Calculated properties

- aqueous-phase Si–N bond cleavage by H2O in the silicon nitride model cluster Si(NHSiH3)F2-NHSiH3, +3 explicit H2O, pure H2O, associative: r²SCAN-D4/SMD//B3LYP-D4 (remark: this method missed its lab check) Gibbs energy of the reactant complex relative to the separated reactants (25 °C) 15.3 kJ/mol, Gibbs energy of the first transition state relative to the separated reactants (Si-O forms, 25 °C) 31.0 kJ/mol, Gibbs energy of the first intermediate relative to the separated reactants (adduct, 25 °C) 14.8 kJ/mol, Gibbs energy of the second intermediate relative to the separated reactants (adduct, 25 °C) 21.0 kJ/mol, Gibbs energy of the third intermediate relative to the separated reactants (adduct, 25 °C) -6.3 kJ/mol, Gibbs energy of the fourth transition state relative to the separated reactants (Si-N breaks, 25 °C) 1.1 kJ/mol
- aqueous cleavage of the B-O bond of [B(OH)F2-OSiH3]⁻ (a cluster model of borosilicate glass) by water (helped by H3PO4), explicit solvation by 3 extra waters, 1 molar etchant, dissociative channel: r²SCAN-D4/SMD//B3LYP-D4 (remark: this method missed its lab check) Gibbs energy of the reactant complex relative to the separated reactants (25 °C) -4.6 kJ/mol, Gibbs energy of the first transition state relative to the separated reactants (B-O breaks and H transfer, 25 °C) 59.9 kJ/mol, Gibbs energy of the intermediate relative to the separated reactants (with the bond broken and nothing in its place, 25 °C) 47.7 kJ/mol, Gibbs energy of the product complex relative to the separated reactants (25 °C) 2.6 kJ/mol
- aqueous cleavage of the Si-O bond of Si(OSi(OH)3)2F-OSi(OH)3 (a cluster model of SiO2) by F⁻, associative attack at 1 molar etchant, with 3 more water molecules included explicitly: PBE0-D3(BJ)/SMD//B3LYP-D4 (remark: this method missed its lab check) Gibbs energy of the reactant complex relative to the separated reactants (25 °C) -24.7 kJ/mol, Gibbs energy of the intermediate relative to the separated reactants (adduct, 25 °C) 15.2 kJ/mol, Gibbs energy of the second transition state relative to the separated reactants (Si-O breaks, 25 °C) 56.5 kJ/mol, Gibbs energy of the product complex relative to the separated reactants (25 °C) 24.4 kJ/mol
- Si-N bond-breaking reaction in wet etching of silicon nitride by aqueous F⁻ (cluster model Si(NHSiH3)2(NH2)-NH2), associative attack at 1 molar etchant, with 3 more water molecules included explicitly: r²SCAN-D4/SMD//B3LYP-D4 (remark: this method missed its lab check) Gibbs energy of the reactant complex relative to the separated reactants (25 °C) 19.6 kJ/mol, Gibbs energy of the first transition state relative to the separated reactants (Si-F forms, 25 °C) 50.2 kJ/mol, Gibbs energy of the first intermediate relative to the separated reactants (adduct, 25 °C) 35.4 kJ/mol, Gibbs energy of the second intermediate relative to the separated reactants (adduct, 25 °C) 20.9 kJ/mol, Gibbs energy of the third transition state relative to the separated reactants (Si-N breaks, 25 °C) 51.2 kJ/mol, Gibbs energy of the product complex relative to the separated reactants (25 °C) -11.0 kJ/mol
- aqueous cleavage of the Al-N bond of [Al(OH)3-NH2]⁻ (a cluster model of AlN in an alkali) by acid hydrolysis with H3O⁺, hydrolytic pathway, 1 M etchant, 3 added explicit waters: r²SCAN-D4/SMD//B3LYP-D4 (remark: this method missed its lab check; includes the metal's uptake of water; the metal may hold too few waters) Gibbs energy of the reactant complex relative to the separated reactants (25 °C) -113.9 kJ/mol, Gibbs energy of the transition state relative to the separated reactants (Al-N breaks, 25 °C) -84.4 kJ/mol, Gibbs energy of the product complex relative to the separated reactants (25 °C) -129.0 kJ/mol
- the aqueous cleavage of the Hf-O bond of Hf(OH)3-OZr(OH)3 (a cluster model of doped or mixed HfO2) by HF2⁻, 3 further explicit waters, etchant at 1 mol/L, a path on which the metal first binds the new group: PBE0-D3(BJ)/SMD//B3LYP-D4 (remark: this method missed its lab check; includes the metal's uptake of water; the metal may hold too few waters; forms with a further bridge, which can be much lower, were left out) Gibbs energy of the reactant complex relative to the separated reactants (25 °C) -42.8 kJ/mol, Gibbs energy of the first transition state relative to the separated reactants (Hf-F forms, 25 °C) -22.2 kJ/mol, Gibbs energy of the first intermediate relative to the separated reactants (with the bond whole and a new group other than water on the metal, 25 °C) -82.8 kJ/mol, Gibbs energy of the second transition state relative to the separated reactants (Hf-F forms and H transfer, 25 °C) -51.8 kJ/mol, Gibbs energy of the second intermediate relative to the separated reactants (with the bond whole and a new group other than water on the metal, 25 °C) -119.1 kJ/mol, Gibbs energy of the third transition state relative to the separated reactants (2 H transfers, 25 °C) -86.0 kJ/mol
- aqueous cleavage of the Si-O bond of Si(OH)2-O in the ring Si(OH)2O(Si(OH)2O)3 (a cluster model of SiO2) by OH⁻, associative attack at 1 molar etchant, with 3 more water molecules included explicitly: ωB97M-V/C-PCM//B3LYP-D4 (remark: this method missed its lab check) Gibbs energy of the reactant complex relative to the separated reactants (25 °C) -57.7 kJ/mol, Gibbs energy of the first transition state relative to the separated reactants (Si-O forms and H transfer, 25 °C) -12.1 kJ/mol, Gibbs energy of the intermediate relative to the separated reactants (adduct, 25 °C) -20.9 kJ/mol, Gibbs energy of the second transition state relative to the separated reactants (Si-O breaks, 25 °C) -9.0 kJ/mol, Gibbs energy of the product complex relative to the separated reactants (25 °C) -42.1 kJ/mol
- aqueous Si(OH)3-GeH3 + HF reaction (Si–Ge cleavage, SiGe cluster model), associative attack at 1 molar etchant, with 3 more water molecules included explicitly: LC-ωPBE-D3(BJ)/SMD//B3LYP-D4 (remark: this method missed its lab check) Gibbs energy of the reactant complex relative to the separated reactants (25 °C) 20.4 kJ/mol, Gibbs energy of the first transition state relative to the separated reactants (Si-F forms and 2 H transfers, 25 °C) 54.7 kJ/mol, Gibbs energy of the first intermediate relative to the separated reactants (adduct, 25 °C) 41.4 kJ/mol, Gibbs energy of the second transition state relative to the separated reactants (Si-Ge breaks, 25 °C) 73.0 kJ/mol, Gibbs energy of the second intermediate relative to the separated reactants (with the bond broken and a new group on the center, 25 °C) 51.4 kJ/mol, Gibbs energy of the product complex relative to the separated reactants (25 °C) -84.0 kJ/mol
- aqueous cleavage of the Si-F bond of Si(OH)3-F by HO2⁻ (keeping its O-O bond), associative attack at 1 molar etchant, with 3 more water molecules included explicitly: LC-ωPBE-D3(BJ)/SMD//B3LYP-D4 (remark: this method missed its lab check) Gibbs energy of the reactant complex relative to the separated reactants (25 °C) -18.2 kJ/mol, Gibbs energy of the first transition state relative to the separated reactants (Si-O forms, 25 °C) 16.1 kJ/mol, Gibbs energy of the intermediate relative to the separated reactants (adduct, 25 °C) -16.9 kJ/mol, Gibbs energy of the second transition state relative to the separated reactants (Si-F breaks, 25 °C) 11.8 kJ/mol, Gibbs energy of the product complex relative to the separated reactants (25 °C) -15.7 kJ/mol
- Si–O bond cleavage in SiH2(OSiH3)–OSiH3 (hydrogen silsesquioxane cluster model) by F⁻ in aqueous solution, associative attack at 1 molar etchant, with 3 more water molecules included explicitly: PBE0-D3(BJ)/SMD//B3LYP-D4 (remark: this method missed its lab check) Gibbs energy of the reactant complex relative to the separated reactants (25 °C) 45.3 kJ/mol, Gibbs energy of the intermediate relative to the separated reactants (adduct, 25 °C) 27.6 kJ/mol, Gibbs energy of the product complex relative to the separated reactants (25 °C) 39.9 kJ/mol
- Si–H bond-breaking step for Si(OSiH3)2(SiH3)-H + HF in aqueous solution (Si native oxide cluster model), associative attack at 1 molar etchant, with 3 more water molecules included explicitly: ωB97M-V/SMD//B3LYP-D4 (remark: this method missed its lab check) Gibbs energy of the reactant complex relative to the separated reactants (25 °C) 33.5 kJ/mol, Gibbs energy of the first transition state relative to the separated reactants (Si-F forms and 2 H transfers, 25 °C) 50.0 kJ/mol, Gibbs energy of the intermediate relative to the separated reactants (adduct, 25 °C) 48.5 kJ/mol, Gibbs energy of the second transition state relative to the separated reactants (Si-H breaks and H transfer, 25 °C) 77.3 kJ/mol, Gibbs energy of the product complex relative to the separated reactants (25 °C) -75.3 kJ/mol
- Si–O bond scission in Si(CH3)2(OH)-OSiH3, a molecular model of low-k organosilicate glass, via acidic hydrolysis with H3O⁺ in water, associative attack at 1 molar etchant, with 3 more water molecules included explicitly: ωB97M-V/SMD//B3LYP-D4 (remark: this method missed its lab check; probably too high, as the hydronium must stay beside the bond) Gibbs energy of the reactant complex relative to the separated reactants (25 °C) 31.6 kJ/mol, Gibbs energy of the first transition state relative to the separated reactants (Si-O forms and H transfer, 25 °C) 100.3 kJ/mol, Gibbs energy of the intermediate relative to the separated reactants (adduct, 25 °C) 91.3 kJ/mol, Gibbs energy of the second transition state relative to the separated reactants (Si-O breaks and H transfer, 25 °C) 98.7 kJ/mol, Gibbs energy of the product complex relative to the separated reactants (25 °C) 49.4 kJ/mol
- the aqueous cleavage of the Si-Sb bond of SiH2(OH)-SbH2 (a cluster model of antimony-doped silicon) by F⁻, 3 further explicit waters, etchant at 1 mol/L, associative path: DLPNO-CCSD(T)/CBS//B3LYP-D4 plus ωB97M-V/SMD solvation (remark: this method missed its lab check) Gibbs energy of the reactant complex relative to the separated reactants (25 °C) 23.9 kJ/mol, Gibbs energy of the first transition state relative to the separated reactants (Si-F forms, 25 °C) 47.8 kJ/mol, Gibbs energy of the first intermediate relative to the separated reactants (adduct, 25 °C) 15.2 kJ/mol, Gibbs energy of the second transition state relative to the separated reactants (Si-Sb breaks, 25 °C) 25.7 kJ/mol, Gibbs energy of the second intermediate relative to the separated reactants (with the bond broken and a new group on the center, 25 °C) 5.2 kJ/mol, Gibbs energy of the third transition state relative to the separated reactants (H transfer, 25 °C) 21.6 kJ/mol
- the aqueous cleavage of the Si-Ge bond of Si(GeH3)(OH)2-GeH3 (a cluster model of SiGe) by HF with H3O⁺, 3 further explicit waters, etchant at 1 mol/L, its parts already together, associative path: LC-ωPBE-D3(BJ)/SMD//B3LYP-D4 (remark: this method missed its lab check) Gibbs energy of the reactant complex relative to the separated reactants (25 °C) 17.3 kJ/mol, Gibbs energy of the first transition state relative to the separated reactants (Si-F forms and H transfer, 25 °C) 70.8 kJ/mol, Gibbs energy of the first intermediate relative to the separated reactants (adduct, 25 °C) 72.9 kJ/mol, Gibbs energy of the second transition state relative to the separated reactants (Si-Ge breaks, 25 °C) 97.2 kJ/mol, Gibbs energy of the second intermediate relative to the separated reactants (with the bond broken and a new group on the center, 25 °C) 83.0 kJ/mol, Gibbs energy of the product complex relative to the separated reactants (25 °C) -87.1 kJ/mol
- the aqueous cleavage of the Si-O bond of Si(OSiH3)2(OH)-OSiH3 (a cluster model of SiO2) by F⁻ with NH4⁺, 3 further explicit waters, etchant at 1 mol/L, its parts already together, associative path: PBE0-D3(BJ)/SMD//B3LYP-D4 (remark: this method missed its lab check) Gibbs energy of the reactant complex relative to the separated reactants (25 °C) 13.9 kJ/mol, Gibbs energy of the first transition state relative to the separated reactants (Si-F forms, 25 °C) 49.0 kJ/mol, Gibbs energy of the intermediate relative to the separated reactants (adduct, 25 °C) 31.5 kJ/mol, Gibbs energy of the second transition state relative to the separated reactants (Si-O breaks, 25 °C) 70.8 kJ/mol, Gibbs energy of the product complex relative to the separated reactants (25 °C) 20.9 kJ/mol
- aqueous-phase oxidation of GeH(GeH3)(SiH3)-SiH3 (a cluster representing SiGe) at the Ge-Si bond by the HO2⁻ ion, reactants plus 3 explicit H2O, etchant conc. 1 M, multistep oxidative route: ωB97M-V/SMD//B3LYP-D4 (remark: this method missed its lab check) Gibbs energy of the reactant complex relative to the separated reactants (25 °C) 18.7 kJ/mol, Gibbs energy of the first transition state relative to the separated reactants (Si-O forms, 25 °C) 33.2 kJ/mol, Gibbs energy of the first intermediate relative to the separated reactants (with the bond whole, 25 °C) 10.1 kJ/mol, Gibbs energy of the second intermediate relative to the separated reactants (with the bond broken and nothing in its place, 25 °C) 4.5 kJ/mol, Gibbs energy of the third transition state relative to the separated reactants (Ge-O forms and O-O breaks, 25 °C) 42.6 kJ/mol, Gibbs energy of the product complex relative to the separated reactants (25 °C) -407.5 kJ/mol
- H3PO4-promoted aqueous-phase hydrolysis of the Si-N linkage in the Si(CH3)2(NH2)-NHSiH3 cluster representing SiCN, associative attack at 1 molar etchant, with 3 more water molecules included explicitly: ωB97M-V/C-PCM//B3LYP-D4 (remark: this method missed its lab check) Gibbs energy of the reactant complex relative to the separated reactants (25 °C) -7.5 kJ/mol, Gibbs energy of the first transition state relative to the separated reactants (Si-O forms, 25 °C) 32.3 kJ/mol, Gibbs energy of the first intermediate relative to the separated reactants (adduct, 25 °C) 14.8 kJ/mol, Gibbs energy of the second transition state relative to the separated reactants (2 H transfers, 25 °C) 42.2 kJ/mol, Gibbs energy of the second intermediate relative to the separated reactants (adduct, 25 °C) -22.3 kJ/mol, Gibbs energy of the third transition state relative to the separated reactants (Si-N breaks, 25 °C) -11.9 kJ/mol
- the aqueous cleavage of the In-N bond of InCl2(H2O)-NH2 (a cluster model of InN) by OH⁻, 3 further explicit waters, etchant at 1 mol/L, hydrolysis: ωB97M-V/SMD//B3LYP-D4 (remark: this method missed its lab check; includes the metal's uptake of water; the metal may hold too few waters) Gibbs energy of the reactant complex relative to the separated reactants (25 °C) -43.4 kJ/mol, Gibbs energy of the transition state relative to the separated reactants (In-N breaks, 25 °C) -2.1 kJ/mol, Gibbs energy of the product complex relative to the separated reactants (25 °C) -6.6 kJ/mol
- Si–N bond-breaking reaction between HF and SiF2-NH in the Si3N4 model ring SiF2NH(SiH2NH)2 under aqueous conditions, associative attack at 1 molar etchant, with 3 more water molecules included explicitly: PBE0-D3(BJ)/SMD//B3LYP-D4 (remark: this method missed its lab check) Gibbs energy of the reactant complex relative to the separated reactants (25 °C) 27.1 kJ/mol, Gibbs energy of the first transition state relative to the separated reactants (Si-F forms and H transfer, 25 °C) 54.6 kJ/mol, Gibbs energy of the first intermediate relative to the separated reactants (adduct, 25 °C) 18.5 kJ/mol, Gibbs energy of the second transition state relative to the separated reactants (2 H transfers, 25 °C) 32.8 kJ/mol, Gibbs energy of the second intermediate relative to the separated reactants (adduct, 25 °C) -7.4 kJ/mol, Gibbs energy of the third transition state relative to the separated reactants (Si-O forms, 25 °C) 18.0 kJ/mol
- Si–O bond scission in Si(OSiH3)2(OH)-OSiH3, a molecular model of SiO2, via acidic hydrolysis with H3O⁺ in water, associative attack at 1 molar etchant, with 3 more water molecules included explicitly: r²SCAN-D4/SMD//B3LYP-D4 (remark: this method missed its lab check; probably too high, as the hydronium must stay beside the bond) Gibbs energy of the reactant complex relative to the separated reactants (25 °C) 31.6 kJ/mol, Gibbs energy of the first transition state relative to the separated reactants (Si-O forms, 25 °C) 85.0 kJ/mol, Gibbs energy of the first intermediate relative to the separated reactants (adduct, 25 °C) 81.2 kJ/mol, Gibbs energy of the third transition state relative to the separated reactants (Si-O breaks and H transfer, 25 °C) 83.5 kJ/mol, Gibbs energy of the product complex relative to the separated reactants (25 °C) 50.3 kJ/mol
- cleavage of the Ga–N bond by aqueous Cl⁻ in the Ga(OH)2(H2O)-NHGa(OH)2(H2O) cluster model of GaN, explicit solvation by 3 further H2O, 1 mol dm⁻³ etchant, mechanism in which the metal first coordinates the new ligand: ωB97M-V/SMD//B3LYP-D4 (remark: this method missed its lab check; includes the metal's uptake of water; the metal may hold too few waters; forms with a further bridge, which can be much lower, were left out) Gibbs energy of the reactant complex relative to the separated reactants (25 °C) 2.0 kJ/mol, Gibbs energy of the intermediate relative to the separated reactants (with the bond whole and a new group other than water on the metal, 25 °C) -10.9 kJ/mol, Gibbs energy of the second transition state relative to the separated reactants (Ga-N breaks, 25 °C) 42.4 kJ/mol, Gibbs energy of the product complex relative to the separated reactants (25 °C) -24.4 kJ/mol
- the aqueous cleavage of the Si-O bond of SiF3-OSi(OH)3 (a cluster model of SiO2) by H2SO4, 3 further explicit waters, etchant at 1 mol/L, its parts already together, associative path: LC-ωPBE-D3(BJ)/SMD//B3LYP-D4 (remark: this method missed its lab check) Gibbs energy of the reactant complex relative to the separated reactants (25 °C) 13.7 kJ/mol, Gibbs energy of the first intermediate relative to the separated reactants (adduct, 25 °C) 21.0 kJ/mol, Gibbs energy of the second transition state relative to the separated reactants (Si-O forms, 25 °C) 55.9 kJ/mol, Gibbs energy of the second intermediate relative to the separated reactants (adduct, 25 °C) 41.2 kJ/mol, Gibbs energy of the third intermediate relative to the separated reactants (adduct, 25 °C) 48.3 kJ/mol, Gibbs energy of the fourth transition state relative to the separated reactants (Si-O breaks, 25 °C) 60.6 kJ/mol
- H3PO4-assisted hydrolysis of the Si–Si bond in the silicon cluster model SiH(SiH3)2-SiH3 in aqueous solution, associative attack at 1 molar etchant, with 3 more water molecules included explicitly: ωB97M-V/C-PCM//B3LYP-D4 (remark: this method missed its lab check) Gibbs energy of the reactant complex relative to the separated reactants (25 °C) 35.5 kJ/mol, Gibbs energy of the intermediate relative to the separated reactants (adduct, 25 °C) 156.8 kJ/mol, Gibbs energy of the second transition state relative to the separated reactants (Si-Si breaks and H transfer, 25 °C) 171.3 kJ/mol, Gibbs energy of the product complex relative to the separated reactants (25 °C) -18.6 kJ/mol
- the aqueous cleavage of the Si-N bond of Si(OH)2F-NHSiH3 (a cluster model of silicon nitride) by acid hydrolysis with H3O⁺, 3 further explicit waters, etchant at 1 mol/L, associative path: ωB97M-V/SMD//B3LYP-D4 (remark: this method missed its lab check) Gibbs energy of the reactant complex relative to the separated reactants (25 °C) 37.9 kJ/mol, Gibbs energy of the first transition state relative to the separated reactants (Si-O forms, 25 °C) 46.8 kJ/mol, Gibbs energy of the first intermediate relative to the separated reactants (adduct, 25 °C) 20.7 kJ/mol, Gibbs energy of the second transition state relative to the separated reactants (H transfer, 25 °C) 21.6 kJ/mol, Gibbs energy of the second intermediate relative to the separated reactants (adduct, 25 °C) 16.9 kJ/mol, Gibbs energy of the third transition state relative to the separated reactants (Si-N breaks, 25 °C) 32.1 kJ/mol